Calculated properties

Q: What does r²SCAN+U give for monoclinic Mn13Cr3O32 in C2/m?
A: The n(Mn 3d) per atom summed over filled states is 4.8, the Mn 3d-band center vs. VBM (occupied states) is -4.16 eV, the n(Cr 3d) per atom summed over filled states is 3.9, the Cr 3d-band center vs. VBM (occupied states) is -2.96 eV, the n(O 2p) per atom summed over filled states is 4.8 and the O 2p-band center vs. VBM (occupied states) is -3.14 eV.

Q: What does r2SCAN give for Y10OsAl3 in P63/mmc?
A: The worst-axis resistivity scaling figure of merit ρ0 × λ is 50.1 ×10⁻¹⁶ Ω m².

Q: What does HSE06 give for CsGd(CO3)2 in P-1?
A: The computed direct gap Eg^dir is 6.74 eV.

Task: estimate the r2SCAN result for Y2Ir4CuGa3 in P-4m2.
Answer: Y-4d N(EF) per eV per Y atom 0.34, Ir-5d N(EF) per eV per Ir atom 0.47, Cu-3d N(EF) per eV per Cu atom 0.12, Ga-4s N(EF) per eV per Ga atom 0.049 and Ga-4p N(EF) per eV per Ga atom 0.30

Q: What does r2SCAN give for tetragonal CoRhAl2 in P4/mmm?
A: The highest spin moment in any atom-centred sphere is 1.01 μ_B.

Q: What does r2SCAN give for cubic Sc4AgAl12 in Im-3m?
A: The enthalpy of formation is -0.38 eV/atom.

Q: What does HSE06 give for Tutton salt Rb2Mg(SeO4)2·6H2O?
A: The computed bandgap is 6.23 eV.

Q: What does r2SCAN give for rhombohedral La2CuZnO6 in R-3?
A: The N(EF) is 0.14 per eV per atom.

Task: estimate the r2SCAN result for NaGaCr4S8 in F-43m.
Answer: enthalpy of formation -1.05 eV/atom

Task: estimate the r²SCAN+rVV10 result for FrLa2AgS4 in Cmcm.
Answer: S 3p-band center vs. VBM (occupied states) -1.97 eV

Q: What does r2SCAN give for Mg2Pt4Al3 in Cmce?
A: The CIELAB lightness L* is 83, the a* coordinate in CIELAB color space is 1, the CIELAB b* is 8 and the chroma in the CIE L*a*b* colour space is 8.

Task: estimate the HSE06 result for AgCoF4 in P-1.
Answer: computed bandgap 1.99 eV

Task: estimate the r2SCAN result for tetragonal SmOs2Si2 in I4/mmm.
Answer: real part of the relative permittivity at 633 nm 1.5 and imaginary relative permittivity (2nk) at 633 nm 9.5

Q: What does r2SCAN give for trigonal Rb3PbZn2F9 in P-3m1?
A: The principal EFG component Vzz at the Pb site is -6.94 ×10²¹ V/m², the asymmetry parameter of the electric field gradient at Pb is 0.00, the principal EFG component Vzz at the Zn site is 0.41 ×10²¹ V/m², the asymmetry parameter of the electric field gradient at Zn is 0.00, the size of the Zn NMR quadrupolar coupling CQ is 1.22 MHz and the highest-frequency Zn NQR line is 0.367 MHz.

Task: estimate the r2SCAN result for tetragonal TaPt5Zn4 in P4/mmm.
Answer: nearest-neighbour Pt–Zn distance 2.65 angstrom and nearest-neighbour Ta–Pt distance 2.80 angstrom

Q: What does r2SCAN give for tetragonal CaZn11 in I4_1/amd?
A: The reflectivity at 450 nm is 74 %, the reflectivity at 550 nm is 76 %, the reflectivity at 633 nm is 72 % and the reflectivity at 650 nm is 72 %.

Q: What does r²SCAN+rVV10 give for orthorhombic phosphorus trichloride in Pnma?
A: The effective mass of electrons is 2.60 m0.

Q: What does r2SCAN give for Sr2Ir3PtAs4 in P-4m2?
A: The plasma frequency is 3.24 eV, the √⟨v_F²⟩ is 4.14 ×10⁵ m/s, the electrical resistivity times electron MFP is 20.9 ×10⁻¹⁶ Ω m², the smallest principal plasma frequency is 1.80 eV, the maximum plasma frequency is 3.76 eV and the ρλ product along the best axis is 15.7 ×10⁻¹⁶ Ω m².

Task: estimate the r²SCAN+rVV10 result for cubic Fr2KScBr6 in Fm-3m.
Answer: highest-frequency Br NQR line 39.2 MHz

Q: What does r²SCAN+rVV10 give for MgHg4Se5 in I-4m2?
A: The n(Hg 5d) per atom summed over filled states is 10, the centre of gravity of the occupied Hg 5d states with respect to the Fermi energy is -6.54 eV, the n(Se 4p) per atom summed over filled states is 5.0 and the centre of gravity of the occupied Se 4p states with respect to the Fermi energy is -2.40 eV.

Q: What does r²SCAN+U+rVV10 give for RbLiFe2Cl8 in C2/m?
A: The Bader partial charge averaged over Rb sites is 0.90 e, the Bader partial charge averaged over Li sites is 0.92 e, the Bader partial charge averaged over Fe sites is 1.62 e and the Bader partial charge averaged over Cl sites is -0.63 e.

Q: What does r2SCAN give for cubic MgNiRhAl in F-43m?
A: The imaginary part of the interband dielectric function at 3 eV is 8.5 and the imaginary part of the interband dielectric function at 5 eV is 7.9.

Task: estimate the r2SCAN result for orthorhombic Y7Co2S2 in Imm2.
Answer: Bader partial charge averaged over Y sites 1.21 e, Bader partial charge averaged over Co sites -2.57 e and Bader partial charge averaged over S sites -1.65 e

Q: What does r²SCAN+rVV10 give for monoclinic Y2ScIn3Te6 in C2/m?
A: The nearest-neighbour Sc–Te distance is 2.96 angstrom, the nearest-neighbour Y–Te distance is 3.07 angstrom and the nearest-neighbour In–Te distance is 3.33 angstrom.